{"formula": "freestanding Hf0.5Zr0.5O2 membrane with (112) faces and 8 cation layers, derived from the tetragonal P42/nmc polymorph", "case": "indexed on a 3.6 × 3.6 × 5.2 Å cell, Hf and Zr in alternate planes, with 1 × (3 O replaced by 2 N) on each face per 37 Å² cell", "xc": "PBEsol on r2SCAN+rVV10 geometries", "remark": "not checked against measurements; it may have no barrier to the lower form; rough, as the bare film leaves this phase; only metastable", "reaction energy per 3 O replaced by 2 N in the bare film, consuming NH3 and releasing H2O (negative if favorable) [eV]": 4.355}